Calculated properties

When the (010) surface plane of silver sulfide (Cmcm, no. 63) (slab thickness = 10.4 Å) is calculated with DFT-PBEsol, the ionization potential is 5.7 eV.
We ran DFT-PBE on the (110) surface plane of HP3-silicon disulfide (slab thickness = 13.6 Å) and found that its ionization potential is 6.7 eV.